Calculated properties

| formula | symmetry | functional | remark | result |
|---|---|---|---|---|
| AlZn2O2N | Cmc21 | the study of doping limits (r2SCAN, against HSE06's band edges) | - | n-type doping limit below the CBM 0.30 eV; lowest Fermi level attainable by p-type doping, referenced to the VBM 1.92 eV |
| NaAgBi | P-6m2 | r2SCAN, with faces that a learned potential relaxed and DFT didn't | - | E_form of a 5 nm particle from MLFF-relaxed slabs not re-relaxed in DFT -0.118 eV atom⁻¹ |
| Cd2Ca2Te3Se | C2 | HSE06 | - | calculated smallest direct gap 2.68 eV; calculated E_gap with SO coupling 2.49 eV |
| ZrPrO2N | P21/c | r²SCAN | 4f moments left out | total magnetic moment per atom 0.00 μB/atom |
| SnZnAg2S4 | I-42m | TASK | - | calculated min. direct gap minus Eg (TASK mGGA) 0.00 eV |
| MnTi15S32 | R-3m | r2SCANh | the magnetic order is undecided | total magnetic moment per atom 0.06 μB/atom |
| rhombohedral NbLiO3 | R3c | py-sc-fermi, on r2SCAN's energies with HSE06's band edges | - | log₁₀(ne/cm⁻³) at 300 K 12.6; Fermi level position below the conduction band minimum at 300 K 0.49 eV; common logarithm of the dissolved donor density ND in atoms per cubic centimetre 20.4 |
| Bi14WO24 | P1 | r²SCAN | - | E_form -1.41 eV atom⁻¹ |